At the DFT-HSE06 level, lead incorporated on the ruthenium sublattice (Pb_{Ru}) in B2 RuTi (Pm-3m) (25% Pb) shows an electronic DOS in a window of about ±0.4 eV centered on the Fermi energy of 0.636 states/eV per atom.